Calculated properties

With DFT-r2SCAN, we obtain for GaZn2AgS4 (I-42m, tetragonal) a mean Ag on-site force constant of 57 N/m, a mean Zn on-site force constant of 101 N/m, a mean Ga on-site force constant of 187 N/m and a mean S on-site force constant of 154 N/m.